According to PBE0-D3(BJ)//ωB97X-D3(BJ), bond scission in a free W(NH₂)₂ molecule to form W(NH₂) and NH₂ (remark: not checked against measurements; a ground state's spin is unsure) has a BDE(0 K) of 4.13 eV.
At the harmonic transition-state theory on r2SCAN+rVV10//rev-vdW-DF2 level, CHNH₂(ads) → NH₂(ads) + CH(ads) on mixed-terminated (Ni/Si) NiSi(111) (remark: the same calculation in rev-vdW-DF2 missed its lab check on barriers) shows a log10(kf/s⁻¹) at 200 °C of 6.5, a log10(kf/s⁻¹) at 300 °C of 7.7, a log10(kf/s⁻¹) at 400 °C of 8.6 and a log10 kb (s⁻¹ per site, unit coverages) at 300 °C of -0.1.
According to PBEsol (partly with r2SCAN force constants) + T-matrix and Boltzmann transport, H on N's site in BN in F-43m (charge -2, H relaxed off the site, like an interstitial beside a vacancy, no free-carrier scattering, 1e20 defects/cm³) (remark: the same calculation in r2SCAN missed its lab check on dopants that give free carriers; the defect's scattering is probably a little low; from a small supercell, whose images affect the defect strongly; rough, as a distortion around the defect is nearly unstable) has a lattice thermal conductivity κL at 300 K including only the force-constant perturbation of the defect of 325 W m-1 K-1.
According to ωB97M-V//PBE0-D3(BJ), the gas-phase reaction V(NMe2)4 → VH(NMe2)3 + MeN=CH2 (remark: not checked against measurements) has a reaction enthalpy ΔHr at T = 298 K of 187.7 kJ mol⁻¹, a Gibbs free energy change of the reaction at 298 K and 1 bar of 131 kJ mol⁻¹, a Gibbs free energy change of the reaction at 500 K and 1 bar of 91 kJ mol⁻¹ and a Gibbs free energy change of the reaction at 700 K and 1 bar of 51 kJ mol⁻¹.
At the RPBE//rev-vdW-DF2 level, the reaction Ir(CH2CHCHCH2)Cp(g) + 47/4 O2(g) → Ir(s) + 9 CO2(g) + 11/2 H2O(g) (remark: this method missed its lab check, putting depositions too far uphill) shows a reaction energy (electronic) of -49.53 eV, a thermodynamic driving force as ΔG of reaction at 200 °C, each gas at 1 bar of -50.11 eV, a thermodynamic driving force as ΔG of reaction at 300 °C, each gas at 1 bar of -50.30 eV and a thermodynamic driving force as ΔG of reaction at 400 °C, each gas at 1 bar of -50.51 eV.
According to r2SCAN, an O atom (bonded to 2 Ga and 1 Zn; 3.81 Å from the defect) at an O vacancy (charge 0; the missing O was bonded to 1 In and 3 Zn; nearest metals Zn at 1.6 Å, Zn at 1.8 Å, In at 1.9 Å, Zn at 2.5 Å and Ga at 3.3 Å) in amorphous InGaZnO4 (remark: such values missed their lab check; a learned potential made the glass) has a nuclear quadrupole coupling constant C_Q of ¹⁷O of 5.02 MHz and an asymmetry parameter η of the electric field gradient tensor of 0.13.
According to r2SCAN, an O vacancy near the interface, SiO₂ on Si₃N₄ (0.2 Å into a-Si₃N₄ from interface 1, 2 Si neighbors, EF = E_VBM(a-Si₃N₄), O₂ molecule reference) (remark: one site in one model; the defect moves or rebonds away from this site; not converged with the cell's size; not checked against measurements) has a formation energy for a defect charge of +2 of 6.93 eV.
At the r2SCAN-D4//ωB97X-D3(BJ) level, the gas-phase dissociative ionization e⁻ + ZnMeCl → ZnMe + Cl⁺ + 2 e⁻ (remark: not checked against measurements) shows a thermochemical onset at 0 K of 17.69 eV.
According to ωB97M-V//ωB97X-D3(BJ), the electron-impact fragmentation of HONO gas into the positive ion NO⁺ and the negative ion OH⁻ (parent molecule: nitrous acid) (remark: not checked against measurements) has a thermochemical onset at 0 K of 9.70 eV.
According to transition-state theory on r2SCAN+rVV10, the reaction O-H* + MoO2Cl2 → O-MoO2Cl* + HCl at a full inhibitor layer of bis(dimethylamino)dimethylsilane (bound by SiMe2(NMe2)2 + H* → SiC4H12N* + C2H7N; 1.8 per nm²) on amorphous Al2O3 with 7.2 OH per nm² (1.11 nm² cell, gas at 10 Pa) (remark: not checked against measurements; one patch of a glass that a learned potential made; the slab has a lower form; with estimated vibrations) has an Arrhenius activation energy for reaction from the adsorbed state (400 °C) of 1.18 eV, a log10(A / s⁻¹) for the reaction from the adsorbed state at 400 °C of 13.2, a decadic logarithm of the rate coefficient in s⁻¹ for reaction out of the adsorbed state at 400 °C of 4.4, a log10 of the reverse rate constant in s⁻¹ at 400 °C of 8.7 and a log10 of the reactive sticking probability at 400 °C of -2.2.
At the r2SCAN+rVV10//rev-vdW-DF2 level, the reaction cyclo[CH2CHCHCHCHCHCHCH]* → cyclo[CCH2CHCHCHCHCHCH]* + H* on Si-terminated PtSi(011) (axes b < a < c) (remark: the same calculation in rev-vdW-DF2 missed its lab check) shows an ETS − EIS, with the adsorbed reactant as initial state of 1.17 eV.
At the optB88-vdW//r2SCAN+rVV10 level, the reaction CF3C2H4SH → C3H4F3S* + H* (by S-H scission) on bare Cu(111) slab (surface cell area 0.88 nm²) (remark: not checked against measurements) shows an annealed-surface reaction energy, separated reactants to adsorbed products of -1.33 eV.
At the LDA on r2SCAN+rVV10 geometries level, a free-standing (0001) film of 4 cation layers cut from hexagonal (P-3m1) La2O3 (indexed on a 3.9 × 3.9 × 6.1 Å cell, 2×2 cell, with 7 H2O taken up on each face per 53 Å² cell) (remark: not checked against measurements; the film left that phase as it relaxed, and what it became depends on the search; the phase may yet survive in DFT; some molecules are loosely bound and turn easily; sensitive to the arrangement of H) shows an absolute vacuum-level difference between the two surfaces of 0.00 eV.
According to r2SCAN+rVV10 with HSE06 band edges, Cr incorporated on the In sublattice in cubic InP in F4̄3m (remark: less sure for a partly filled d or f shell; this method missed its lab check) has a (+/0) thermodynamic transition level above the valence band edge of 0.50 eV, a (+/0) thermodynamic transition level below the conduction band edge of 0.92 eV, a (0/−) thermodynamic transition level above the valence band edge of 1.03 eV and a (0/−) thermodynamic transition level below the conduction band edge of 0.38 eV. In experiments on InP (F-43m), the defect level above the valence band is 0.56 eV (for Cr, donor, substitutional, temperature-dependent Hall effect), the defect level above the valence band is 0.61 eV (for Cr, donor, Cr4+/Cr3+, DLTS and DLOS), the defect level above the valence band is 0.96 eV (for Cr, acceptor, substitutional, PICTS) and the defect level below the conduction band is 0.39 eV (for Cr, acceptor, isolated substitutional, temperature-dependent resistivity and Hall).
At the r2SCAN level, wurtzite GaN with 50% Sc on the cation sublattice ((0001) film, equibiaxial strain 0%, one SQS realization, cell contents Ga₂₄Sc₂₄N₄₈) (remark: not checked against measurements) shows a lattice constant a of 3.383 Å and a c of 5.137 Å.
At the rev-vdW-DF2//r2SCAN+rVV10 level, atomic Cl adsorbed on diamond(100)-(2×1), with one H on each dimer atom (adsorbate loading of 0.99 per nm²) (remark: not checked against measurements; the gap nearly closes, so it's sensitive to the cell and method) shows an E_slab+ads − E_slab − E_ads,free of -1.03 eV and an adsorption energy relative to ½ Cl₂ of 0.38 eV.
At the HSE06 level, V_O in amorphous In-Ga-Zn-O (In:Ga:Zn = 4:2:3 at. ratio) (number of atoms: 168, sample index: 5, Fermi level: CBM, reference: ½O₂) (remark: a learned potential made the glass; not checked against measurements) shows an E_f + Em (lowest formation energy, long-range migration barrier), q = +2 of 3.49 eV.
According to rev-vdW-DF2, H abstraction from H₂O* forming OH* and H* on Ru(101̄5) functionalized with 1.8 acac per nm² (1.69 nm² cell, acac: acetylacetonate) (remark: not checked against measurements) has a ΔE_rxn (species adsorbed separately) of -0.49 eV.
At the PBEsol level, Rh(111) with In on 1/4 of the lattice sites of the first layer (remark: the added element's arrangement is assumed) shows a d-band centroid of outermost-layer Rh measured from the Fermi level of -1.74 eV.
At the HSE06 on r2SCAN+rVV10 geometries level, wurtzite AlN with B on 25% of the cation sites, with the dopants filling adjacent basal planes in turn (stress-free, Al36B12N48 cell, uniform polarization reversal through the layered hexagonal structure) (remark: not checked against measurements) shows an energy barrier to polarisation reversal, ΔEb of 561.9 meV per formula unit.
At the rev-vdW-DF2 level, SiH₄ on Si-terminated tetragonal MoSi₂(112) at an initial Si adatom coverage of 16.9 × 10¹⁴ cm⁻² (supercell area of 1.24 nm²) (remark: the surface itself rearranges; the layer rearranges into a lower form than its reference; the layer has a lower arrangement that the search missed) shows an intra-adsorbate Si–H bond length of 1.49 Å.
According to ωB97M-V//PBE0-D3(BJ), the gas-phase reaction P(OMe)3 → PH(OMe)2 + HCHO (remark: not checked against measurements) has a ΔH^‡(298 K), single step of 270.4 kJ mol⁻¹, an activation Gibbs energy ΔG‡ at 298 K and 1 bar for a single step of 276 kJ mol⁻¹, an activation Gibbs energy ΔG‡ at 500 K and 1 bar for a single step of 278 kJ mol⁻¹ and an activation Gibbs energy ΔG‡ at 700 K and 1 bar for a single step of 279 kJ mol⁻¹.
According to PBE0-D3(BJ)//ωB97X-D3(BJ), the O-transfer channel of the gas-phase MoO₂Br₂ + CO reaction leading to MoOBr₂ + CO₂ (remark: the same calculation in ωB97M-V missed its lab check on activation energies) has a singlet TS enthalpy relative to isolated reactants (T = 298 K) of 96.6 kJ mol⁻¹.
According to PBEsol, an ordered alloy with Ga substituting for 1 of 4 Al atoms in AlN in P6₃mc (wurtzite-derived Al₃GaN₄ cell in P3m1, no net charge, (0001) planes fully occupied by gallium, shear loading along [1̄21̄0] on (101̄0), relaxed so that only the applied shear stress remains) has a true shear stress at a shear strain of 21% of 17.4 GPa, a true shear stress at a shear strain of 23.3% of 17.6 GPa, a true shear stress at a shear strain of 24.5% of 17.6 GPa, a true shear stress at a shear strain of 26.2% of 17.2 GPa and a true shear stress at a shear strain of 28% of 16.4 GPa.
At the r2SCAN level, Cr on C's site in 4H-SiC in P63mc (4H polytype, quasi-cubic (k) C site, charge +1, 3 unpaired electrons, Cr relaxed off the site, like an interstitial beside a vacancy) shows a d(Cr–C) for the nearest C atom among the neighbours of Cr and of its original site of 2.15 Å, a Cr–C bond-stretching force constant (closest C atom among the neighbours of Cr and of its original site) of 6.1 eV/Å², a chromium–carbon separation (2nd–3rd closest C atoms neighbouring Cr or its initial position) of 2.16 Å, a longitudinal force constant between Cr and each of the 2nd to 3rd nearest C atoms neighboring it or its starting site of 5.7 eV/Å², a distance r(Cr–Si) to the 3 nearest Si atoms adjacent to Cr or to its site before relaxation of 2.19 Å and a longitudinal force constant between Cr and each of the 3 nearest Si atoms neighboring it or its starting site of 13.9 eV/Å².
At the r2SCAN+rVV10 + transition-state theory with a kT/h prefactor level, missing O atom near the interface of a GeO₂ film on Ge(001) (1.9 Å into the amorphous GeO2 from interface 1, total charge 0, reaction: Ge-Ge + H2 → Ge-H + H-Ge) (remark: one path at one site in one model; not checked against measurements) shows a log10(kf/s⁻¹) with zero-point energy correction at 125 °C of -14.7, a log10(kf/s⁻¹) with zero-point energy correction at 400 °C of -3.2, a log10 of the ZPE-corrected reverse rate constant in s⁻¹ at 125 °C of -7.5 and a log10 of the ZPE-corrected reverse rate constant in s⁻¹ at 400 °C of 1.1.
At the HSE06 level, wurtzite AlN with 16.7% Mg and 8.33% Ta on the cation sublattice (cell and ions relaxed to zero stress, single Al₃₆Mg₈Ta₄N₄₈ SQS cell) shows a c-axis longitudinal speed of sound under open-circuit conditions of 8.88 km s⁻¹.
At the scalar-relativistic PBE0 level, a two-atom system of uncharged Os and Au in free space (state: lowest found, energy reference: free atoms) (remark: not checked against measurements; lacks spin-orbit coupling, which matters here) shows a pair interaction energy at an interatomic distance of 2 Å of 1.156 eV, a pair interaction energy at an interatomic distance of 2.2 Å of -1.147 eV and a pair interaction energy at an interatomic distance of 2.4 Å of -1.839 eV.
According to r2SCAN, missing O atom near the interface of amorphous Al₂O₃ with amorphous InGa₃Zn₂O₈ (d = 0.3 Å from interface 1 into a-InGa₃Zn₂O₈, first shell 1 Al / 1 Ga / 1 Zn) (remark: one site in one model; a metastable level in HSE06; the glass itself may hold the carrier; not converged with the cell's size; the same calculation in HSE06 missed its lab check) has an ε(+1/0) − E_VBM, a-InGa₃Zn₂O₈ of 1.24 eV.
At the PBE0-D3(BJ) level, the gas-phase reaction SF5 → SF4 + F (remark: not checked against measurements) shows a bond dissociation enthalpy, ΔH_298 of 175.3 kJ mol⁻¹ and a reaction entropy ΔSr (298 K, 1 bar) of 145 J/(mol K).
At the LAK on r2SCAN geometries level, an O atom (bonded to 2 In and 2 Zn at 1.88 to 2.25 Å) in amorphous In-Ga-Zn-O (In:Ga:Zn = 3:1:1) (undefected host, quenched structure no. 3) (remark: such values missed their lab check; a learned potential made the glass) shows a nuclear quadrupole coupling constant C_Q of ¹⁷O of -2.15 MHz.
According to HSE06 ΔSCF, an In atom (bonded to 3 O at 2.17 to 2.35 Å and 2 P at 2.54 to 2.55 Å; 0.6 Å into the InP from the interface) in a stack of HfO₂ on indium-terminated (001) InP (remark: atoms' shifts narrowly missed their lab check; one small model of the interface) has an In 3d core-electron binding energy shift (ΔCEBE), with the InP interior average set to zero of -0.01 eV.